DFT results

## Ga1 Li1 Mg2 (space group Fm3̄m, No. 225), r²SCAN geometry
r2SCAN results
ρλ at constant λ: 24.0 ×10⁻¹⁶ Ω m²

## D022 TaPd3 (space group I4/mmm), r2SCAN structure
PBEsol results
a-axis ρ₀λ figure of merit in the constant-mean-free-path approximation: 14.0 ×10⁻¹⁶ Ω m²
(ρ₀λ)_c, constant mean free path: 17.6 ×10⁻¹⁶ Ω m²
resistivity-mean free path product ρλ in the constant-λ approximation (from the orientationally averaged conductivity): 15.1 ×10⁻¹⁶ Ω m²

## Cu (space group Fm-3m), r2SCAN structure
HSE06 results
ρλ at constant λ: 6.58 ×10⁻¹⁶ Ω m²

## purple plague (AuAl₂)
TASK results
remark: not checked against measurements
ρλ at constant λ: 10.3 ×10⁻¹⁶ Ω m²

## Al1 Cu2 Ti1 (space group Fm3̄m, No. 225)
RPBE results
remark: not checked against measurements
ρλ at constant λ: 11.8 ×10⁻¹⁶ Ω m²

## Li1 Pd1 (space group P6̄m2, No. 187)
TASK results
remark: not checked against measurements
a-axis ρ₀λ figure of merit in the constant-mean-free-path approximation: 9.32 ×10⁻¹⁶ Ω m²
(ρ₀λ)_c, constant mean free path: 38.1 ×10⁻¹⁶ Ω m²
product of bulk resistivity and electron mean free path, averaged over current directions, with constant mean free path: 12.5 ×10⁻¹⁶ Ω m²

## ZrPtSi (space group Pnma), r2SCAN structure, axes b < a < c
r2SCAN results
a-axis ρ₀λ figure of merit in the constant-mean-free-path approximation: 176 ×10⁻¹⁶ Ω m²
product of bulk resistivity and electron mean free path for current along b, with constant mean free path: 101 ×10⁻¹⁶ Ω m²
(ρ₀λ)_c, constant mean free path: 152 ×10⁻¹⁶ Ω m²
resistivity-mean free path product ρλ in the constant-λ approximation (from the orientationally averaged conductivity): 136 ×10⁻¹⁶ Ω m²

## Al1 Pt2 (space group Pmma, No. 51), relaxed using the r2SCAN functional, b the shortest axis and a the longest
LAK results
a-axis ρ₀λ figure of merit in the constant-mean-free-path approximation: 51.5 ×10⁻¹⁶ Ω m²
product of bulk resistivity and electron mean free path for current along b, with constant mean free path: 40.1 ×10⁻¹⁶ Ω m²
(ρ₀λ)_c, constant mean free path: 72.3 ×10⁻¹⁶ Ω m²
resistivity-mean free path product ρλ in the constant-λ approximation (from the orientationally averaged conductivity): 51.6 ×10⁻¹⁶ Ω m²

## Ca1 Ge1 H1 Ni1 (space group P4/nmm, No. 129), r²SCAN geometry
LAK results
a-axis ρ₀λ figure of merit in the constant-mean-free-path approximation: 10.7 ×10⁻¹⁶ Ω m²
(ρ₀λ)_c, constant mean free path: 161 ×10⁻¹⁶ Ω m²
resistivity-mean free path product ρλ in the constant-λ approximation (from the orientationally averaged conductivity): 15.5 ×10⁻¹⁶ Ω m²

## La3 Ni4 Si4 (space group Immm, No. 71), r2SCAN-optimized geometry with lattice parameters a < b < c
PBEsol results
a-axis ρ₀λ figure of merit in the constant-mean-free-path approximation: 12.4 ×10⁻¹⁶ Ω m²
product of bulk resistivity and electron mean free path for current along b, with constant mean free path: 13.4 ×10⁻¹⁶ Ω m²
(ρ₀λ)_c, constant mean free path: 20.7 ×10⁻¹⁶ Ω m²
resistivity-mean free path product ρλ in the constant-λ approximation (from the orientationally averaged conductivity): 14.7 ×10⁻¹⁶ Ω m²

## TiRhSi (space group Pnma), r2SCAN structure, axes b < a < c
r2SCAN results
a-axis ρ₀λ figure of merit in the constant-mean-free-path approximation: 21.3 ×10⁻¹⁶ Ω m²
product of bulk resistivity and electron mean free path for current along b, with constant mean free path: 14.4 ×10⁻¹⁶ Ω m²
(ρ₀λ)_c, constant mean free path: 12.7 ×10⁻¹⁶ Ω m²
resistivity-mean free path product ρλ in the constant-λ approximation (from the orientationally averaged conductivity): 15.4 ×10⁻¹⁶ Ω m²

## CrB-type tantalum monoboride
TASK results
remark: not checked against measurements
a-axis ρ₀λ figure of merit in the constant-mean-free-path approximation: 19.5 ×10⁻¹⁶ Ω m²
product of bulk resistivity and electron mean free path for current along b, with constant mean free path: 13.1 ×10⁻¹⁶ Ω m²
(ρ₀λ)_c, constant mean free path: 13.0 ×10⁻¹⁶ Ω m²
product of bulk resistivity and electron mean free path, averaged over current directions, with constant mean free path: 14.7 ×10⁻¹⁶ Ω m²

## Zr5Pb3Sn (space group P63/mcm), r2SCAN structure
LAK results
a-axis ρ₀λ figure of merit in the constant-mean-free-path approximation: 32.5 ×10⁻¹⁶ Ω m²
(ρ₀λ)_c, constant mean free path: 14.9 ×10⁻¹⁶ Ω m²
resistivity-mean free path product ρλ in the constant-λ approximation (from the orientationally averaged conductivity): 23.3 ×10⁻¹⁶ Ω m²

## Al3 Pt2 (space group P3̄m1, No. 164), r²SCAN geometry
r2SCAN+SOC results
a-axis ρ₀λ figure of merit in the constant-mean-free-path approximation: 14.6 ×10⁻¹⁶ Ω m²
(ρ₀λ)_c, constant mean free path: 31.5 ×10⁻¹⁶ Ω m²
resistivity-mean free path product ρλ in the constant-λ approximation (from the orientationally averaged conductivity): 17.8 ×10⁻¹⁶ Ω m²

## Na1 Sn5 (space group P4̄2₁m, No. 113), r²SCAN geometry
r2SCAN+SOC results
a-axis ρ₀λ figure of merit in the constant-mean-free-path approximation: 21.5 ×10⁻¹⁶ Ω m²
(ρ₀λ)_c, constant mean free path: 326 ×10⁻¹⁶ Ω m²
resistivity-mean free path product ρλ in the constant-λ approximation (from the orientationally averaged conductivity): 31.3 ×10⁻¹⁶ Ω m²

## ZrNiSb (space group Pnma), r2SCAN structure, axes b < a < c
HSE06 results
a-axis ρ₀λ figure of merit in the constant-mean-free-path approximation: 16.2 ×10⁻¹⁶ Ω m²
product of bulk resistivity and electron mean free path for current along b, with constant mean free path: 25.1 ×10⁻¹⁶ Ω m²
(ρ₀λ)_c, constant mean free path: 30.4 ×10⁻¹⁶ Ω m²
resistivity-mean free path product ρλ in the constant-λ approximation (from the orientationally averaged conductivity): 22.3 ×10⁻¹⁶ Ω m²

## CaCu5-type SrCu₅ (space group P6/mmm, No. 191), r²SCAN geometry
r2SCAN results
a-axis ρ₀λ figure of merit in the constant-mean-free-path approximation: 14.3 ×10⁻¹⁶ Ω m²
(ρ₀λ)_c, constant mean free path: 7.18 ×10⁻¹⁶ Ω m²
resistivity-mean free path product ρλ in the constant-λ approximation (from the orientationally averaged conductivity): 10.7 ×10⁻¹⁶ Ω m²

## fluorite-type niobium dihydride, r²SCAN geometry
HSE06 results
ρλ at constant λ: 8.06 ×10⁻¹⁶ Ω m²

## B4 Rh5 Sr2 (space group Fmmm, No. 69), r2SCAN-optimized geometry with lattice parameters a < b < c
LAK results
a-axis ρ₀λ figure of merit in the constant-mean-free-path approximation: 18.1 ×10⁻¹⁶ Ω m²
product of bulk resistivity and electron mean free path for current along b, with constant mean free path: 20.8 ×10⁻¹⁶ Ω m²
(ρ₀λ)_c, constant mean free path: 20.1 ×10⁻¹⁶ Ω m²
resistivity-mean free path product ρλ in the constant-λ approximation (from the orientationally averaged conductivity): 19.6 ×10⁻¹⁶ Ω m²

## LuCoGe2 (space group Cmcm), r2SCAN structure, axes a < c < b
HSE06 results
a-axis ρ₀λ figure of merit in the constant-mean-free-path approximation: 11.5 ×10⁻¹⁶ Ω m²
product of bulk resistivity and electron mean free path for current along b, with constant mean free path: 39.4 ×10⁻¹⁶ Ω m²
(ρ₀λ)_c, constant mean free path: 8.91 ×10⁻¹⁶ Ω m²
resistivity-mean free path product ρλ in the constant-λ approximation (from the orientationally averaged conductivity): 13.4 ×10⁻¹⁶ Ω m²

## MgPt5P (space group P4/mmm), r2SCAN structure
HSE06 results
a-axis ρ₀λ figure of merit in the constant-mean-free-path approximation: 16.0 ×10⁻¹⁶ Ω m²
(ρ₀λ)_c, constant mean free path: 15.9 ×10⁻¹⁶ Ω m²
resistivity-mean free path product ρλ in the constant-λ approximation (from the orientationally averaged conductivity): 16.0 ×10⁻¹⁶ Ω m²

## C36 TiCr₂ (space group P6₃/mmc, No. 194), r²SCAN geometry
PBEsol results
a-axis ρ₀λ figure of merit in the constant-mean-free-path approximation: 15.4 ×10⁻¹⁶ Ω m²
(ρ₀λ)_c, constant mean free path: 16.9 ×10⁻¹⁶ Ω m²
resistivity-mean free path product ρλ in the constant-λ approximation (from the orientationally averaged conductivity): 15.9 ×10⁻¹⁶ Ω m²

## Lu5Ni2In4 (space group Pbam), r2SCAN structure, axes c < a < b
r2SCAN results
a-axis ρ₀λ figure of merit in the constant-mean-free-path approximation: 25.2 ×10⁻¹⁶ Ω m²
product of bulk resistivity and electron mean free path for current along b, with constant mean free path: 44.8 ×10⁻¹⁶ Ω m²
(ρ₀λ)_c, constant mean free path: 12.2 ×10⁻¹⁶ Ω m²
resistivity-mean free path product ρλ in the constant-λ approximation (from the orientationally averaged conductivity): 20.8 ×10⁻¹⁶ Ω m²

## As1 Cu1 Hf1 Si1 (space group P4/nmm, No. 129), r²SCAN geometry
PBEsol results
a-axis ρ₀λ figure of merit in the constant-mean-free-path approximation: 22.4 ×10⁻¹⁶ Ω m²
(ρ₀λ)_c, constant mean free path: 64.3 ×10⁻¹⁶ Ω m²
resistivity-mean free path product ρλ in the constant-λ approximation (from the orientationally averaged conductivity): 28.6 ×10⁻¹⁶ Ω m²

## half-Heusler MgAuSn (space group F4̄3m, No. 216)
LAK results
remark: not checked against measurements
ρλ at constant λ: 11.9 ×10⁻¹⁶ Ω m²

## YAu2Si2 (space group I4/mmm)
r2SCAN results
remark: not checked against measurements
a-axis ρ₀λ figure of merit in the constant-mean-free-path approximation: 18.2 ×10⁻¹⁶ Ω m²
(ρ₀λ)_c, constant mean free path: 15.5 ×10⁻¹⁶ Ω m²
product of bulk resistivity and electron mean free path, averaged over current directions, with constant mean free path: 17.2 ×10⁻¹⁶ Ω m²

## Pd5 Sr1 (space group P6/mmm, No. 191)
r2SCAN+SOC results
remark: not checked against measurements
a-axis ρ₀λ figure of merit in the constant-mean-free-path approximation: 13.4 ×10⁻¹⁶ Ω m²
(ρ₀λ)_c, constant mean free path: 7.37 ×10⁻¹⁶ Ω m²
product of bulk resistivity and electron mean free path, averaged over current directions, with constant mean free path: 10.5 ×10⁻¹⁶ Ω m²

## Ir2Al9 (space group P21/c), r2SCAN structure, axes a < b < c
PBEsol results
resistivity-mean free path product ρλ in the constant-λ approximation (from the orientationally averaged conductivity): 29.1 ×10⁻¹⁶ Ω m²

## Li2AgIn (space group F-43m), r2SCAN structure
PBEsol results
ρλ at constant λ: 9.80 ×10⁻¹⁶ Ω m²

## C4 Os1 Sc3 (space group C2/m, No. 12), relaxed using the r2SCAN functional, b the shortest axis and a the longest
PBEsol results
resistivity-mean free path product ρλ in the constant-λ approximation (from the orientationally averaged conductivity): 24.2 ×10⁻¹⁶ Ω m²

## vanadium aluminum carbide MAX phase (space group P6₃/mmc, No. 194)
TASK results
remark: not checked against measurements
a-axis ρ₀λ figure of merit in the constant-mean-free-path approximation: 8.78 ×10⁻¹⁶ Ω m²
(ρ₀λ)_c, constant mean free path: 31.2 ×10⁻¹⁶ Ω m²
product of bulk resistivity and electron mean free path, averaged over current directions, with constant mean free path: 11.5 ×10⁻¹⁶ Ω m²

## Nb2 Pd1 S6 (space group C2/m, No. 12), relaxed using the r2SCAN functional, b the shortest axis and a the longest
r2SCAN results
remark: without dispersion, so weakly bound layers or chains may lie too far apart; it has a gap, or nearly one, in some functional, so may be no metal
resistivity-mean free path product ρλ in the constant-λ approximation (from the orientationally averaged conductivity): 79.3 ×10⁻¹⁶ Ω m²